Relaxed structures from a DFT study of interstitial O near the interface of Al2O3 on Al0.25Ga0.75N(0001)

They can include metastable forms and reference structures, such as a clean host or a free molecule. Learned potentials proposed many of the starting structures, and made any amorphous part.

A periodic cell (Al71Ga56H4N75O80), relaxed in r2SCAN:
286
Lattice="11.4785 0 0 -0.4415 11.47 0 -0.3357 -0.4538 23.5157" pbc="T T T"
N 3.488 0.877 0.009
N 5.573 3.171 0.029
N 0.794 10.078 0.047
N 8.715 2.391 0.14
N 2.524 3.991 0.12
N 10.944 4.791 0.105
N 7.839 5.487 0.063
N 0.35 1.675 0.187
N 4.708 6.279 0.199
N 6.917 8.582 0.178
N 3.947 9.316 0.244
N 6.533 0.153 0.301
N 1.731 7.071 0.272
N 10.036 7.835 0.32
N 9.107 10.911 0.317
Al 5.175 1.449 0.71
Ga 2.176 2.169 0.714
Ga 10.466 3.002 0.733
Ga 7.343 3.711 0.681
Ga 2.56 10.607 0.739
Ga 4.317 4.454 0.762
Ga 1.214 5.245 0.8
Ga 9.566 5.992 0.805
Ga 6.535 6.753 0.776
Al 3.483 7.561 0.837
Ga 0.35 8.342 0.844
Al 5.663 9.826 0.849
Ga 10.949 11.326 0.786
Al 8.279 0.71 0.868
Ga 8.662 9.082 0.892
N 8.236 0.672 2.746
N 5.176 1.381 2.651
N 2.146 2.151 2.694
N 10.501 2.967 2.685
N 7.387 3.716 2.681
N 4.305 4.475 2.725
N 6.515 6.784 2.732
N 3.393 7.541 2.723
N 5.657 9.88 2.735
N 2.545 10.642 2.696
N 10.938 11.351 2.726
N 1.233 5.292 2.756
N 9.606 6.002 2.76
N 0.387 8.293 2.786
N 8.717 9.076 2.808
Al 6.501 0.17 3.328
Al 3.452 0.9 3.292
Ga 0.338 1.68 3.314
Ga 8.724 2.465 3.343
Ga 5.63 3.179 3.314
Ga 2.538 3.964 3.337
Ga 4.746 6.268 3.349
Ga 3.867 9.345 3.331
Ga 10.944 4.736 3.377
Ga 7.826 5.489 3.354
Al 1.677 7.035 3.369
Ga 10.063 7.795 3.376
Ga 6.946 8.566 3.397
Ga 0.801 10.105 3.382
Ga 9.155 10.877 3.381
N 6.523 0.161 5.229
N 3.437 0.837 5.191
N 0.279 1.701 5.259
N 8.772 2.466 5.302
N 5.634 3.2 5.278
N 2.529 3.95 5.311
N 10.929 4.696 5.341
N 7.809 5.529 5.309
N 4.791 6.29 5.31
N 1.664 7.03 5.267
N 10.03 7.825 5.328
N 6.985 8.544 5.348
N 3.848 9.355 5.28
N 0.82 10.121 5.33
N 9.162 10.821 5.333
Ga 2.101 2.118 5.79
Ga 8.284 0.667 5.917
Ga 5.178 1.408 5.884
Al 10.497 2.944 5.934
Ga 7.408 3.72 5.915
Ga 4.308 4.486 5.893
Ga 9.604 6.014 5.922
Al 6.529 6.79 5.902
Ga 3.43 7.562 5.913
Ga 0.34 8.324 5.929
Al 8.728 9.071 5.924
Ga 5.633 9.852 5.904
Al 2.558 10.591 5.901
Ga 11.373 -0.092 5.958
Ga 1.218 5.258 5.961
N 2.052 1.676 7.664
N 5.19 1.432 7.84
N 10.479 2.896 7.841
N 4.281 4.506 7.842
N 6.549 6.8 7.791
N 8.739 9.075 7.821
N 2.585 10.505 7.799
N 11.35 -0.091 7.917
N 8.286 0.698 7.878
N 7.428 3.694 7.871
N 1.238 5.361 7.934
N 9.623 6.003 7.866
N 3.449 7.602 7.871
N 0.323 8.353 7.877
N 5.593 9.865 7.857
Ga 4.796 6.316 8.425
Ga 6.965 8.608 8.441
Ga 6.523 0.18 8.499
Ga 3.497 0.771 8.5
Al 0.278 1.643 8.55
Al 8.743 2.444 8.457
O 1.702 2.83 8.509
Ga 5.624 3.226 8.452
Ga 10.925 4.711 8.504
Ga 7.85 5.513 8.47
Ga 1.662 7.147 8.52
Ga 10.053 7.788 8.508
Al 3.879 9.338 8.471
Ga 0.791 10.119 8.526
Ga 9.164 10.854 8.506
Al 2.62 4.303 8.627
N 8.779 2.469 10.345
N 4.789 6.309 10.345
N 5.608 3.292 10.388
N 7.82 5.541 10.422
N 6.94 8.707 10.377
N 3.859 9.43 10.37
N 6.458 0.214 10.463
N 3.37 0.918 10.45
N 0.284 1.658 10.516
N 2.699 4.115 10.508
N 10.889 4.697 10.483
N 1.692 7.078 10.499
N 10.065 7.765 10.46
N 0.847 10.07 10.498
N 9.202 10.882 10.455
Ga 7.417 3.718 10.924
Ga 1.218 5.264 10.949
Ga 5.126 1.532 11.028
Ga 2.08 2.288 10.996
Al 4.431 4.609 11.046
Ga 6.524 6.881 10.97
Ga 3.501 7.618 10.991
Ga 8.747 9.111 11.01
Al 5.598 9.918 10.995
Ga 8.279 0.688 11.07
Al 10.461 2.927 11.051
Al 2.549 10.622 11.105
Ga -0.07 -0.174 11.198
Ga 9.547 6.013 11.18
Ga 0.334 8.292 11.161
H 8.302 0.697 12.604
O 6.605 7.355 12.736
O 5.341 9.913 12.735
O 4.744 2.042 12.845
O 7.35 3.369 12.759
O 4.8 4.798 12.791
O 1.128 5.011 12.761
O 3.876 7.483 12.792
O 9.068 8.97 12.832
O 10.411 2.982 12.879
O 2.596 10.802 12.899
O 1.881 2.439 12.963
O 9.007 6.116 13.014
O -0.244 10.725 12.997
O 0.231 7.892 13.065
Al 5.707 3.396 13.64
Al 8.162 7.656 13.569
Al 0.53 3.542 13.663
Al 5.327 8.301 13.707
Al 8.772 2.859 13.758
Al 3.993 6.046 13.83
Al 0.824 6.394 13.82
Al 4.168 10.744 13.832
Al 3.321 2.178 13.971
Al 10.573 9.204 13.956
Al 1.144 11.168 14.187
O 8.693 1.288 14.629
O -0.377 5.397 14.642
O 2.404 6.182 14.675
O 5.548 0.41 14.816
O 4.142 3.546 14.842
Al 9.326 5.713 14.806
O 6.966 8.572 14.766
O 5.104 6.793 14.936
O 4.237 9.316 14.868
O 3.099 0.702 14.987
O 0.439 0.822 15.05
O 9.583 7.614 14.999
O 6.69 2.918 15.098
O 9.031 3.959 15.066
O 0.757 9.668 15.133
O 9.48 10.202 15.127
Al 10.17 0.455 15.26
Al 7.047 1.091 15.443
O 0.855 3.367 15.402
O 7.52 5.856 15.533
Al 8.007 9.552 15.854
Al 6.513 7.245 16.024
Al 7.499 4.143 16.193
Al -0.124 4.751 16.343
Al 4.51 0.762 16.354
Al 2.348 6.355 16.445
O 7.268 11.02 16.416
Al 0.554 1.938 16.554
Al 4.348 3.868 16.586
Al 4.026 9.034 16.558
O 2.51 8.106 16.744
O 10.314 1.281 16.787
O 9.735 5.702 16.841
Al 0.991 9.129 16.782
O 0.738 6.138 16.92
Al 9.642 7.482 16.92
O 6.146 1.345 17.044
O 7.982 8.18 16.996
O 3.81 2.273 17.129
O 5.928 4.426 17.233
O 5.309 7.957 17.23
O 3.269 5.118 17.298
O 10.808 8.784 17.305
O 3.947 10.668 17.296
O -0.211 3.412 17.553
O 8.486 3.702 17.675
Al 7.156 0.297 17.94
O 1.509 1.325 17.991
Al 9.609 2.385 17.955
O 1.573 9.815 18.369
Al 9.072 5.25 18.566
O 8.482 1.113 18.657
Al 3.262 2.235 18.809
O 9.724 7.135 18.881
Al 5.063 7.581 18.948
Al 10.268 9.201 18.985
Al 1.514 -0.081 19.103
Al 5.884 4.545 19.055
O 5.895 10.706 19.089
O 2.099 3.591 19.209
Al 2.923 5.218 19.247
O 8.673 10.023 19.205
Al 4.078 10.573 19.213
O -0.637 10.918 19.184
Al 0.274 3.363 19.336
O 4.644 5.918 19.31
O 3.742 8.733 19.267
O 1.692 6.563 19.369
O 3.395 0.529 19.472
O 10.556 2.059 19.484
O 4.78 3.189 19.526
O 10.637 4.845 19.5
Al 1.948 8.368 19.525
Al 9.842 0.388 19.561
O 7.522 5.126 19.575
Al -0.177 6.576 19.692
Al 7.1 9.598 19.715
O 6.497 8.002 19.801
O 0.125 8.431 19.953
O 1.576 -0.346 21.019
O 6.702 1.984 21.208
O 0.539 3.521 21.217
O 3.035 5.031 21.176
O 3.981 10.529 21.189
O 9.284 0.52 21.287
O 2.048 8.586 21.345
O 3.395 2.2 21.428
Al 5.216 2.844 21.412
O 5.786 4.669 21.416
Al 3.176 0.373 21.545
O 8.925 3.759 21.465
Al 7.582 5.039 21.512
O 10.821 6.287 21.457
O 7.22 9.67 21.488
O 8.014 6.833 21.602
O 4.818 7.549 21.59
O 10.007 9.188 21.605
Al 0.468 9.51 21.617
Al 10.584 4.462 21.703
Al 6.62 7.982 21.748
Al 8.321 2.029 21.759
Al 2.23 3.549 21.753
Al 4.462 5.804 21.846
Al 3.67 8.916 21.896
Al 9.623 7.451 22.008
Al 8.734 10.386 22.015
H 0.012 1.2 22.68
H 6.228 -0.323 22.791
H 1.357 6.637 22.767

A periodic cell (Al71Ga56H4N75O80), relaxed in r2SCAN:
286
Lattice="11.4785 0 0 -0.4415 11.47 0 -0.3357 -0.4538 23.5157" pbc="T T T"
N 3.492 0.883 0.005
N 5.584 3.174 0.009
N 0.797 10.087 0.043
N 8.715 2.396 0.135
N 2.528 4.003 0.109
N 10.936 4.799 0.082
N 7.84 5.494 0.061
N 0.35 1.682 0.18
N 4.715 6.298 0.177
N 1.737 7.093 0.249
N 6.921 8.593 0.18
N 3.953 9.327 0.243
N 6.539 0.159 0.301
N 10.039 7.845 0.322
N 9.108 10.918 0.319
Al 5.183 1.457 0.7
Ga 2.179 2.177 0.695
Ga 10.465 3.014 0.718
Ga 7.349 3.718 0.679
Ga 4.338 4.47 0.723
Ga 2.562 10.612 0.734
Ga 1.204 5.271 0.755
Ga 9.568 6.001 0.802
Ga 6.538 6.764 0.773
Al 3.488 7.572 0.83
Ga 0.353 8.352 0.843
Ga 10.951 11.33 0.779
Al 8.283 0.719 0.873
Ga 8.665 9.09 0.897
Al 5.666 9.836 0.854
N 5.185 1.393 2.64
N 2.151 2.17 2.685
N 10.499 2.98 2.672
N 7.395 3.724 2.681
N 4.347 4.501 2.67
N 1.214 5.331 2.699
N 6.524 6.8 2.729
N 3.396 7.553 2.72
N 5.658 9.893 2.742
N 2.546 10.649 2.69
N 10.939 11.354 2.719
N 8.24 0.682 2.754
N 9.608 6.011 2.758
N 0.389 8.31 2.785
N 8.721 9.087 2.813
Ga 2.561 4.039 3.214
Al 6.503 0.183 3.336
Al 3.466 0.904 3.263
Ga 0.322 1.685 3.276
Ga 5.634 3.193 3.308
Ga 4.756 6.284 3.344
Ga 3.867 9.356 3.34
Ga 8.73 2.476 3.351
Ga 10.952 4.746 3.368
Ga 7.83 5.5 3.354
Al 1.677 7.049 3.365
Ga 10.066 7.803 3.379
Ga 6.948 8.578 3.403
Ga 0.805 10.114 3.386
Ga 9.158 10.885 3.388
N 2.569 4.067 5.126
N 6.515 0.18 5.24
N 3.429 0.861 5.176
N 0.286 1.701 5.239
N 8.789 2.474 5.315
N 5.635 3.209 5.273
N 10.94 4.692 5.336
N 7.813 5.537 5.311
N 4.801 6.315 5.303
N 1.661 7.038 5.266
N 10.034 7.83 5.332
N 3.837 9.383 5.293
N 0.823 10.127 5.337
N 9.17 10.833 5.343
N 6.987 8.559 5.354
Ga 2.115 2.22 5.481
Ga 8.283 0.677 5.924
Ga 5.163 1.429 5.903
Ga 7.411 3.727 5.917
Ga 4.306 4.506 5.884
Ga 1.24 5.244 5.948
Ga 9.613 6.012 5.921
Al 6.532 6.801 5.909
Ga 3.428 7.574 5.913
Ga 0.347 8.323 5.938
Al 8.733 9.077 5.928
Ga 5.629 9.864 5.914
Al 2.549 10.627 5.92
Ga 11.388 -0.085 5.959
Al 10.521 2.945 5.951
O 2.196 2.808 7.212
N 4.285 4.514 7.84
N 6.54 6.804 7.797
N 8.745 9.077 7.825
N 2.567 10.579 7.826
N -0.089 -0.077 7.923
N 8.278 0.699 7.888
N 5.134 1.437 7.862
N 10.506 2.879 7.873
N 7.432 3.689 7.873
N 1.251 5.253 7.943
N 9.622 5.994 7.866
N 3.434 7.613 7.869
N 0.342 8.319 7.889
N 5.581 9.87 7.866
Ga 4.769 6.3 8.422
Ga 6.958 8.608 8.444
Ga 6.498 0.188 8.508
N 2.008 2.067 8.466
Al 8.741 2.444 8.471
Ga 5.616 3.234 8.45
Al 2.585 4.006 8.523
Ga 10.921 4.708 8.518
Ga 7.841 5.514 8.471
Ga 1.674 7.062 8.519
Ga 10.057 7.779 8.51
Al 3.856 9.355 8.478
Ga 9.17 10.854 8.504
Ga 3.45 0.818 8.627
Ga 0.799 10.091 8.551
Al 0.216 1.616 8.673
N 4.777 6.283 10.343
N 8.774 2.461 10.359
N 5.601 3.265 10.392
N 2.672 4.023 10.449
N 7.814 5.53 10.423
N 6.935 8.692 10.38
N 3.851 9.405 10.379
N 6.462 0.2 10.472
N 10.88 4.684 10.494
N 1.69 7.038 10.497
N 10.059 7.75 10.46
N 0.845 10.046 10.523
N 9.207 10.868 10.452
N 3.393 0.852 10.584
N 0.259 1.648 10.598
Ga 7.404 3.71 10.928
Ga 1.235 5.211 10.919
Al 4.396 4.573 11.013
Ga 6.508 6.862 10.967
Ga 3.496 7.588 10.989
Ga 8.742 9.095 11.009
Al 5.592 9.901 10.998
Ga 8.281 0.673 11.073
Ga 5.139 1.511 11.076
Ga 2.087 2.237 11.055
Al 10.442 2.93 11.093
Ga -0.078 -0.203 11.234
Ga 9.541 6.001 11.184
Ga 0.333 8.255 11.159
Al 2.549 10.571 11.166
H 8.313 0.675 12.608
O 1.147 4.996 12.746
O 6.599 7.337 12.735
O 5.333 9.895 12.74
O 7.346 3.372 12.767
O 4.767 4.776 12.768
O 3.869 7.466 12.795
O 9.064 8.956 12.833
O 4.752 2.036 12.885
O 10.399 2.991 12.91
O 1.879 2.433 13.001
O 9.005 6.104 13.02
O -0.253 10.71 13.023
O 2.581 10.742 12.96
O 0.228 7.877 13.063
Al 5.702 3.404 13.646
Al 8.155 7.642 13.567
Al 0.525 3.554 13.682
Al 5.321 8.277 13.708
Al 8.758 2.857 13.778
Al 3.985 6.021 13.825
Al 0.831 6.379 13.805
Al 4.172 10.716 13.852
Al 3.322 2.182 14.002
Al 10.567 9.183 13.968
Al 1.142 11.151 14.211
O 8.686 1.279 14.635
O -0.368 5.373 14.631
O 2.4 6.172 14.677
O 5.544 0.391 14.83
Al 9.332 5.705 14.81
O 6.964 8.555 14.766
O 4.142 3.568 14.855
O 5.104 6.764 14.933
O 4.249 9.29 14.884
O 3.094 0.708 15.015
O 9.596 7.604 15
O 0.437 0.805 15.069
O 6.69 2.916 15.102
O 9.032 3.953 15.085
O 0.75 9.649 15.146
O 9.471 10.191 15.134
Al 10.165 0.444 15.269
Al 7.041 1.085 15.448
O 0.86 3.36 15.417
O 7.525 5.85 15.534
Al 7.996 9.544 15.857
Al 6.508 7.23 16.023
Al 7.499 4.141 16.202
Al -0.121 4.744 16.347
Al 4.505 0.759 16.363
Al 2.347 6.351 16.445
O 7.261 11.012 16.423
Al 0.551 1.931 16.561
Al 4.351 3.874 16.599
Al 4.027 9.026 16.573
O 10.307 1.281 16.791
O 9.74 5.698 16.842
O 2.511 8.099 16.756
Al 0.989 9.117 16.792
O 0.737 6.134 16.919
Al 9.643 7.479 16.921
O 6.143 1.345 17.048
O 7.982 8.171 16.996
O 3.812 2.278 17.136
O 5.93 4.432 17.242
O 5.309 7.943 17.233
O 3.271 5.123 17.309
O 10.806 8.779 17.313
O 3.948 10.663 17.303
O -0.216 3.411 17.561
O 8.483 3.704 17.687
Al 7.155 0.297 17.944
O 1.506 1.329 18.001
Al 9.606 2.387 17.961
O 1.573 9.815 18.372
Al 9.074 5.253 18.57
O 8.48 1.112 18.661
Al 3.266 2.239 18.817
O 9.725 7.128 18.884
Al 5.068 7.581 18.954
Al 10.268 9.202 18.989
Al 1.515 -0.08 19.105
Al 5.888 4.55 19.065
O 5.895 10.706 19.092
O 2.101 3.593 19.214
Al 2.921 5.223 19.247
O 8.675 10.024 19.204
Al 4.081 10.574 19.216
O -0.636 10.919 19.186
Al 0.276 3.357 19.337
O 4.645 5.921 19.325
O 3.745 8.734 19.265
O 1.689 6.566 19.37
O 3.397 0.53 19.472
O 10.554 2.058 19.488
O 4.783 3.192 19.528
O 10.637 4.841 19.514
Al 1.95 8.37 19.526
Al 9.842 0.387 19.562
O 7.524 5.137 19.577
Al -0.176 6.579 19.694
Al 7.103 9.601 19.716
O 6.505 8.004 19.801
O 0.125 8.434 19.957
O 1.578 -0.341 21.018
O 6.703 1.975 21.195
O 0.538 3.517 21.216
O 3.034 5.038 21.172
O 3.984 10.534 21.188
O 9.286 0.522 21.287
O 2.052 8.592 21.344
O 3.396 2.203 21.421
Al 5.223 2.843 21.409
O 5.79 4.671 21.409
Al 3.179 0.377 21.539
O 8.917 3.76 21.457
Al 7.583 5.046 21.512
O 10.821 6.294 21.457
O 7.22 9.677 21.489
O 8.015 6.84 21.606
O 4.824 7.563 21.583
O 10.007 9.194 21.605
Al 0.469 9.515 21.614
Al 2.231 3.553 21.741
Al 10.578 4.466 21.679
Al 8.319 2.03 21.752
Al 4.467 5.816 21.825
Al 6.623 7.991 21.751
Al 3.674 8.924 21.896
Al 9.625 7.458 22.01
Al 8.734 10.39 22.017
H 0.009 1.205 22.674
H 1.37 6.683 22.745
H 6.241 -0.321 22.791

A periodic cell (Al71Ga56H4N75O80), relaxed in r2SCAN:
286
Lattice="11.4785 0 0 -0.4415 11.47 0 -0.3357 -0.4538 23.5157" pbc="T T T"
N 3.483 0.888 0.008
N 5.569 3.182 0.031
N 8.712 2.405 0.137
N 2.521 4.005 0.116
N 10.941 4.803 0.103
N 7.836 5.5 0.062
N 0.793 10.095 0.058
N 0.346 1.687 0.188
N 4.703 6.294 0.197
N 6.911 8.595 0.178
N 6.523 0.167 0.303
N 1.727 7.086 0.273
N 10.036 7.848 0.32
N 3.939 9.332 0.251
N 9.103 10.926 0.325
Al 5.163 1.463 0.719
Ga 2.174 2.184 0.71
Ga 10.462 3.015 0.731
Ga 7.34 3.724 0.68
Ga 4.314 4.468 0.76
Ga 1.21 5.259 0.797
Ga 9.563 6.005 0.803
Ga 6.53 6.765 0.774
Al 3.478 7.575 0.839
Ga 0.348 8.358 0.848
Ga 2.557 10.627 0.754
Ga 10.947 11.343 0.799
Al 8.268 0.728 0.863
Ga 8.657 9.091 0.886
Al 5.657 9.84 0.851
N 8.215 0.696 2.739
N 5.154 1.397 2.663
N 2.147 2.174 2.682
N 10.497 2.984 2.682
N 7.385 3.732 2.68
N 4.306 4.493 2.719
N 6.511 6.799 2.729
N 3.388 7.559 2.727
N 5.65 9.895 2.737
N 2.541 10.67 2.718
N 10.934 11.377 2.746
N 1.228 5.309 2.751
N 9.601 6.021 2.757
N 0.387 8.313 2.792
N 8.711 9.086 2.8
Al 6.482 0.189 3.328
Al 3.428 0.935 3.331
Ga 0.354 1.722 3.318
Ga 8.723 2.482 3.344
Ga 5.627 3.195 3.314
Ga 2.538 3.98 3.332
Ga 4.743 6.283 3.346
Ga 3.861 9.363 3.339
Ga 10.938 4.754 3.372
Ga 7.823 5.506 3.352
Al 1.675 7.048 3.372
Ga 10.06 7.812 3.375
Ga 6.94 8.579 3.394
Ga 0.8 10.121 3.39
Ga 9.128 10.895 3.352
N 6.492 0.181 5.226
N 3.387 0.891 5.251
N 0.301 1.756 5.262
N 8.775 2.483 5.305
N 5.636 3.212 5.274
N 2.537 3.979 5.285
N 10.918 4.72 5.33
N 7.809 5.547 5.307
N 4.791 6.31 5.305
N 1.662 7.04 5.273
N 10.035 7.849 5.33
N 6.981 8.556 5.344
N 3.837 9.379 5.289
N 9.116 10.841 5.293
N 0.814 10.141 5.358
Ga 11.338 -0.057 5.822
Ga 8.248 0.693 5.907
Ga 5.153 1.431 5.901
Ga 2.08 2.194 5.931
Al 10.495 2.975 5.949
Ga 7.406 3.737 5.914
Ga 4.311 4.503 5.885
Ga 1.215 5.253 5.941
Ga 9.601 6.036 5.92
Al 6.525 6.802 5.902
Ga 3.43 7.576 5.914
Ga 0.346 8.332 5.937
Al 8.724 9.089 5.911
Ga 5.632 9.866 5.903
Al 2.558 10.623 5.93
N 10.998 0.204 7.688
N 4.267 4.488 7.827
N 6.535 6.796 7.791
N 8.75 9.083 7.811
N 2.684 10.553 7.824
N 8.189 0.744 7.865
N 5.116 1.447 7.853
N 2.041 2.233 7.904
N 10.477 2.982 7.862
N 7.427 3.709 7.868
N 1.254 5.204 7.919
N 9.615 6.043 7.864
N 3.451 7.605 7.874
N 0.376 8.27 7.892
N 5.635 9.862 7.853
Ga 5.621 3.227 8.436
Ga 4.772 6.276 8.415
Ga 6.979 8.59 8.44
Ga 6.451 0.203 8.502
Ga 3.354 0.904 8.514
Al 8.741 2.463 8.458
Al 2.574 3.953 8.474
Ga 10.896 4.752 8.516
Ga 7.846 5.523 8.467
Ga 1.711 6.985 8.514
Ga 10.067 7.808 8.523
Al 3.95 9.342 8.477
Ga 9.023 10.883 8.483
O 0.618 -0.09 8.616
Al 0.303 1.746 8.561
Ga 1.122 9.82 8.692
N 8.779 2.463 10.348
N 4.789 6.264 10.335
N 5.607 3.259 10.376
N 2.664 3.962 10.389
N 7.824 5.527 10.418
N 6.972 8.684 10.376
N 3.906 9.39 10.379
N 9.237 10.876 10.411
N 6.466 0.199 10.47
N 3.361 0.866 10.492
N 0.29 1.729 10.529
N 10.879 4.708 10.491
N 1.72 6.99 10.491
N 10.089 7.755 10.469
N 0.958 9.935 10.622
Ga 7.406 3.707 10.918
Ga 1.245 5.17 10.907
Ga 5.121 1.507 11.035
Al 4.391 4.55 10.987
Ga 6.522 6.854 10.966
Ga 3.519 7.576 10.983
Ga 8.78 9.107 11.004
Al 5.638 9.894 10.999
Ga -0.001 -0.2 11.108
Ga 8.299 0.68 11.062
Ga 2.082 2.218 11.077
Al 10.449 2.946 11.069
Ga 9.546 6.007 11.184
Ga 0.369 8.196 11.208
Al 2.621 10.574 11.174
H 8.338 0.646 12.595
O 4.751 4.762 12.745
O 1.171 4.974 12.739
O 6.623 7.33 12.731
O 5.38 9.885 12.74
O 7.341 3.363 12.755
O 3.889 7.465 12.788
O 9.091 8.962 12.827
O 4.736 2.031 12.856
O 10.398 2.987 12.893
O 1.876 2.413 13
O 9.016 6.101 13.016
O -0.216 10.734 12.967
O 2.648 10.8 12.956
O 0.244 7.855 13.091
Al 5.696 3.393 13.628
Al 8.183 7.646 13.566
Al 0.517 3.543 13.682
Al 5.346 8.263 13.704
Al 8.758 2.855 13.763
Al 3.996 6.015 13.814
Al 0.842 6.349 13.811
Al 4.224 10.706 13.841
Al 10.599 9.221 13.943
Al 3.324 2.178 14.001
Al 1.15 11.185 14.191
O 8.677 1.279 14.623
O -0.366 5.341 14.614
O 2.416 6.162 14.668
O 5.535 0.407 14.824
O 4.146 3.565 14.845
Al 9.334 5.696 14.81
O 6.978 8.551 14.76
O 5.118 6.755 14.923
O 4.276 9.286 14.877
O 3.069 0.737 15.042
O 0.422 0.818 15.046
O 9.593 7.592 14.998
O 6.681 2.915 15.093
O 9.025 3.946 15.074
O 0.755 9.676 15.124
O 9.48 10.197 15.116
Al 10.158 0.452 15.258
Al 7.038 1.09 15.444
O 0.874 3.357 15.415
O 7.529 5.845 15.542
Al 8.009 9.544 15.848
Al 6.518 7.23 16.022
Al 7.495 4.136 16.196
Al -0.111 4.741 16.343
Al 4.493 0.767 16.363
Al 2.357 6.36 16.434
O 7.264 11.01 16.411
Al 0.555 1.928 16.553
Al 4.349 3.879 16.591
Al 4.035 9.031 16.566
O 2.514 8.111 16.732
O 10.306 1.281 16.784
O 9.75 5.691 16.833
Al 0.992 9.129 16.773
O 0.74 6.147 16.885
Al 9.65 7.475 16.91
O 6.143 1.342 17.044
O 7.989 8.174 16.992
O 3.817 2.287 17.143
O 5.928 4.429 17.239
O 5.311 7.942 17.227
O 3.269 5.128 17.303
O 10.81 8.782 17.297
O 3.948 10.666 17.298
O -0.212 3.41 17.556
O 8.483 3.703 17.68
Al 7.156 0.292 17.936
O 1.508 1.325 17.992
Al 9.607 2.386 17.955
O 1.569 9.815 18.364
Al 9.075 5.25 18.563
O 8.48 1.109 18.654
Al 3.27 2.244 18.822
O 9.725 7.129 18.87
Al 5.063 7.582 18.949
Al 10.27 9.206 18.973
Al 1.514 -0.079 19.1
Al 5.886 4.551 19.061
O 5.895 10.706 19.089
O 2.099 3.596 19.213
Al 2.918 5.226 19.246
O 8.675 10.023 19.205
Al 4.078 10.575 19.215
O -0.638 10.922 19.179
Al 0.272 3.363 19.337
O 4.643 5.922 19.317
O 3.739 8.734 19.26
O 1.683 6.569 19.359
O 3.396 0.533 19.471
O 10.552 2.061 19.485
O 4.783 3.196 19.536
O 10.639 4.846 19.502
Al 1.942 8.373 19.524
Al 9.84 0.39 19.562
O 7.523 5.134 19.576
Al -0.183 6.58 19.693
Al 7.102 9.602 19.718
O 6.494 8.008 19.805
O 0.117 8.437 19.953
O 1.574 -0.34 21.017
O 6.7 1.989 21.211
O 0.535 3.523 21.218
O 3.029 5.043 21.174
O 3.977 10.533 21.189
O 9.283 0.527 21.287
O 2.042 8.592 21.345
O 3.392 2.207 21.425
Al 5.216 2.853 21.417
O 5.785 4.679 21.419
Al 3.174 0.379 21.544
O 8.921 3.768 21.464
Al 7.581 5.05 21.512
O 10.816 6.295 21.457
O 7.222 9.678 21.491
O 8.012 6.845 21.604
O 4.812 7.562 21.592
O 10.01 9.2 21.615
Al 0.464 9.521 21.622
Al 10.581 4.469 21.7
Al 6.615 7.993 21.75
Al 8.32 2.039 21.757
Al 2.227 3.558 21.75
Al 4.458 5.815 21.843
Al 3.662 8.925 21.903
Al 9.623 7.462 22.009
Al 8.734 10.396 22.022
H 0.005 1.208 22.682
H 6.21 -0.305 22.793
H 1.354 6.655 22.768
